Computed values

| Compound | Symmetry | Functional | Remark | Result |
|---|---|---|---|---|
| AuAsSe | Pca21 | HSE06+SOC | - | σ/τ (undoped, 600 K) 0.0090 ×10¹⁸ per Ω m s; σ/τ (undoped, 900 K) 0.16 ×10¹⁸ per Ω m s |
| hexagonal Y₃CuGeSe₇ | No. 173 | HSE06+SOC | - | σ/τ (undoped, 900 K) 3e-05 ×10¹⁸ per Ω m s |
| rhombohedral Ca₂Pd₃Ge | No. 166 | r2SCAN+SOC | The undoped crystal's own electrons and holes change the coefficient by 10 μV/K or more up to 10²¹ per cm³ at 300 K, up to 10²¹ at 600 K and up to 10²¹ at 900 K, and the second set's often at heavier doping and lower temperature too. Those values, of which some even have their sign reversed, hang on the overlap, and on giving electrons and holes the same relaxation time | σ/τ (undoped, 300 K) 350 ×10¹⁸ per Ω m s; σ/τ (undoped, 600 K) 350 ×10¹⁸ per Ω m s; σ/τ (undoped, 900 K) 360 ×10¹⁸ per Ω m s |
| trigonal ordered W₀.₂₅Mo₀.₇₅SeS | No. 156 | r2SCAN+SOC | The undoped crystal's own electrons and holes change the coefficient by 10 μV/K or more up to 10¹⁸ per cm³ at 600 K and up to 10¹⁹ at 900 K, and the second set's often at heavier doping and lower temperature too. Those values hang on the gap, and on giving electrons and holes the same relaxation time. r2SCAN usually makes a gap too narrow. HSE06 gives these bands a gap of 0.90 eV | σ/τ (undoped, 300 K) 1.8e-05 ×10¹⁸ per Ω m s; σ/τ (undoped, 600 K) 0.014 ×10¹⁸ per Ω m s; σ/τ (undoped, 900 K) 0.16 ×10¹⁸ per Ω m s |
| monoclinic Sr₂GaGeP | No. 11 | r2SCAN+SOC | The undoped crystal's own electrons and holes change the coefficient by 10 μV/K or more up to 10¹⁸ per cm³ at 300 K, up to 10¹⁹ at 600 K and up to 10²⁰ at 900 K, and the second set's often at heavier doping and lower temperature too. Those values hang on the gap, and on giving electrons and holes the same relaxation time. r2SCAN usually makes a gap too narrow. HSE06 gives these bands a gap of 0.39 eV | σ/τ (undoped, 300 K) 0.23 ×10¹⁸ per Ω m s; σ/τ (undoped, 600 K) 2.1 ×10¹⁸ per Ω m s; σ/τ (undoped, 900 K) 5.4 ×10¹⁸ per Ω m s |
| monoclinic Bi₄GeS₇ | No. 8 | r2SCAN+SOC | The undoped crystal's own electrons and holes change the coefficient by 10 μV/K or more up to 10¹⁹ per cm³ at 600 K and up to 10²⁰ at 900 K, and the second set's often at heavier doping and lower temperature too. Those values, of which some even have their sign reversed, hang on the gap, and on giving electrons and holes the same relaxation time. r2SCAN usually makes a gap too narrow. HSE06 gives these bands a gap of 0.56 eV | σ/τ (undoped, 300 K) 0.0040 ×10¹⁸ per Ω m s; σ/τ (undoped, 600 K) 0.27 ×10¹⁸ per Ω m s; σ/τ (undoped, 900 K) 1.3 ×10¹⁸ per Ω m s |
| orthorhombic Ba₂Cu₃P₄ | No. 72 | HSE06+SOC | - | σ/τ (undoped, 300 K) 190 ×10¹⁸ per Ω m s; σ/τ (undoped, 600 K) 180 ×10¹⁸ per Ω m s; σ/τ (undoped, 900 K) 180 ×10¹⁸ per Ω m s |
| trigonal BaMg₂P₂ | No. 164 | HSE06+SOC | - | intrinsic a-axis conductivity per unit relaxation time (σa/τ) at T = 900 K 0.00032 ×10¹⁸ per Ω m s; σcc/τ at zero doping and T = 900 K 0.00012 ×10¹⁸ per Ω m s |
| orthorhombic NiP | No. 61 | r2SCAN+SOC | The undoped crystal's own electrons and holes change the coefficient by 10 μV/K or more up to 10²¹ per cm³ at 300 K, up to 10²¹ at 600 K and up to 10²¹ at 900 K, and the second set's often at heavier doping and lower temperature too. Those values, of which some even have their sign reversed, hang on the overlap, and on giving electrons and holes the same relaxation time. r2SCAN can close a real gap. HSE06 gives these bands no gap | σcc/τ at zero doping and T = 300 K 110 ×10¹⁸ per Ω m s; σcc/τ at zero doping and T = 600 K 110 ×10¹⁸ per Ω m s; σcc/τ at zero doping and T = 900 K 110 ×10¹⁸ per Ω m s |
| 1T-TiSe₂ | - | r2SCAN+SOC | The undoped crystal's own electrons and holes change the coefficient by 10 μV/K or more up to 10²⁰ per cm³ at 300 K, up to 10²¹ at 600 K and up to 10²¹ at 900 K, and the second set's often at heavier doping and lower temperature too. Those values, of which some even have their sign reversed, hang on the overlap, and on giving electrons and holes the same relaxation time. r2SCAN can close a real gap. HSE06 gives these bands no gap | σ/τ (undoped, 300 K) 51 ×10¹⁸ per Ω m s; σ/τ (undoped, 600 K) 57 ×10¹⁸ per Ω m s; σ/τ (undoped, 900 K) 65 ×10¹⁸ per Ω m s |
| tetragonal TbRhSi₃ | No. 107 | HSE06 | - | σ/τ (undoped, 300 K) 450 ×10¹⁸ per Ω m s; σ/τ (undoped, 600 K) 450 ×10¹⁸ per Ω m s; σ/τ (undoped, 900 K) 450 ×10¹⁸ per Ω m s |
| tetragonal Ba₆Hf₅S₁₆ | No. 139 | HSE06+SOC | - | intrinsic a-axis conductivity per unit relaxation time (σa/τ) at T = 900 K 0.0047 ×10¹⁸ per Ω m s |
| tetragonal TlAlSe₂ | No. 140 | HSE06+SOC | - | intrinsic a-axis conductivity per unit relaxation time (σa/τ) at T = 600 K 0.0021 ×10¹⁸ per Ω m s; intrinsic a-axis conductivity per unit relaxation time (σa/τ) at T = 900 K 0.046 ×10¹⁸ per Ω m s; σcc/τ at zero doping and T = 600 K 0.0027 ×10¹⁸ per Ω m s; σcc/τ at zero doping and T = 900 K 0.065 ×10¹⁸ per Ω m s |
| hexagonal BaGaAsO | No. 186 | r2SCAN+SOC | - | σ/τ (undoped, 600 K) 3.3e-05 ×10¹⁸ per Ω m s; σ/τ (undoped, 900 K) 0.0038 ×10¹⁸ per Ω m s |
| orthorhombic MgHg₂Se₃ | No. 44 | r2SCAN+SOC | The undoped crystal's own electrons and holes change the coefficient by 10 μV/K or more up to 10¹⁸ per cm³ at 600 K and up to 10¹⁹ at 900 K, and the second set's often at heavier doping and lower temperature too. Those values, of which some even have their sign reversed, hang on the gap, and on giving electrons and holes the same relaxation time. r2SCAN usually makes a gap too narrow. HSE06 gives these bands a gap of 0.88 eV | σ/τ (undoped, 300 K) 0.00017 ×10¹⁸ per Ω m s; σ/τ (undoped, 600 K) 0.043 ×10¹⁸ per Ω m s; σ/τ (undoped, 900 K) 0.34 ×10¹⁸ per Ω m s |
| tetragonal RhSbO₄ | No. 109 | r2SCAN+SOC | The undoped crystal's own electrons and holes change the coefficient by 10 μV/K or more up to 10¹⁸ per cm³ at 600 K and up to 10²⁰ at 900 K, and the second set's often at heavier doping and lower temperature too. Those values, of which some even have their sign reversed, hang on the gap, and on giving electrons and holes the same relaxation time. r2SCAN usually makes a gap too narrow. HSE06 gives these bands a gap of 1.98 eV | intrinsic a-axis conductivity per unit relaxation time (σa/τ) at T = 600 K 0.010 ×10¹⁸ per Ω m s; intrinsic a-axis conductivity per unit relaxation time (σa/τ) at T = 900 K 0.19 ×10¹⁸ per Ω m s; σcc/τ at zero doping and T = 600 K 0.0065 ×10¹⁸ per Ω m s; σcc/τ at zero doping and T = 900 K 0.13 ×10¹⁸ per Ω m s |